First-principles data

Al$_{4}$Sb$_{3}$As (P$\bar{4}$3m), Cd substitutional on Al ($\mathrm{Cd_{Al}}$), an ordered alloy by DD-RSH-CAM -> distance from the Cd atom to its nearest neighbour, As (charge 0) 2.62 Å, displacement of the Cd atom from the lattice site (charge 0) 0.13 Å, distance from the Cd atom to its nearest neighbour, As (charge -1) 2.65 Å, displacement of the Cd atom from the lattice site (charge -1) 0.03 Å